{"formula": "rhombohedral moly disulfide", "xc": "r²SCAN + SOC", "remark": "The undoped crystal's own electrons and holes change the coefficient by 10 μV/K or more up to 10¹⁸ per cm³ at 900 K, and the second set's often at heavier doping and lower temperature too. Those values hang on the gap, and on giving electrons and holes the same relaxation time. r2SCAN usually makes a gap too narrow. HSE06 gives these bands a gap of 1.41 eV", "intrinsic σ/τ along the a axis at 600 K [×10¹⁸ per Ω m s]": 0.00068, "intrinsic σ/τ along the a axis at 900 K [×10¹⁸ per Ω m s]": 0.031, "intrinsic c-axis conductivity normalised by the relaxation time τ at 600 K [×10¹⁸ per Ω m s]": 0.00040, "intrinsic c-axis conductivity normalised by the relaxation time τ at 900 K [×10¹⁸ per Ω m s]": 0.020}
{"formula": "trigonal yttrium oxide carbodiimide", "sg": "P-3m1, trigonal", "xc": "r2SCAN meta-GGA", "one-dimensional r.m.s. amplitude of vibration of yttrium atoms at 298 K [angstrom]": 0.069, "one-dimensional r.m.s. amplitude of vibration of carbon atoms at 298 K [angstrom]": 0.084, "one-dimensional r.m.s. amplitude of vibration of oxygen atoms at 298 K [angstrom]": 0.079, "one-dimensional r.m.s. amplitude of vibration of nitrogen atoms at 298 K [angstrom]": 0.100}